Compound & Space group & Case & Theory & Remark & Result \\
\hline
ScInSe2 & R-3m & - & TASK & - & mean electron effective mass 0.81 m_e \\
Cl$_6$CsV & C2/m, monoclinic & (010) face, 13.8 Å thick & GGA-PBEsol & - & ionization energy 7.04 eV \\
Mg$_2$RhSr & Cmcm, orthorhombic & - & PET-OMAD-S (machine-learned potential) & - & shear modulus (Hill average) 24.25 GPa; Young's modulus (Hill average) 60.77 GPa; Poisson's ratio (Hill average) 0.253; longitudinal speed of sound in a polycrystal 4.188 km/s; transverse speed of sound in a polycrystal 2.408 km/s; elastic Debye temperature 277.0 K \\
AsNb$_2$P & Cm, monoclinic & Hf-on-Nb substitution (site 3 of 6), 8.33% Hf substitution & r²SCAN & - & lattice constant a 12.15 Å; lattice constant b 3.400 Å; lattice constant c 10.23 Å; mean distance from the doped site to its 6 nearest neighbours 2.632 Å; change in volume per atom 0.978 % \\
Co2PdSi2 & P4/mbm & (100) surface, 13.2 Å film & LDA & doubtful: it includes the strain energy of another functional's geometry & surface energy 2.63 J/m2 \\
Co3Pt4Cu & P4/mmm & (110) surface, 7.6 Å film & optB88-vdW & - & density of states within about 0.2 eV of the Fermi level 1.307 states/eV per atom; spin polarisation near the Fermi level -61.29 %; largest spin moment on one atom 2.040 μB \\
Ba$_2$CuGeSi$_2$ & Fmmm, orthorhombic & neutral missing Ba atom (next to 2 Cu, 2 Ge and 8 Si), 24-atom simulation cell, with respect to the elemental phases & r²SCAN & - & formation energy 3.50 eV \\
BaBiCu & I4$_1$md, tetragonal & (110) face, 10.0 Å thick & HSE & - & electron affinity 2.96 eV \\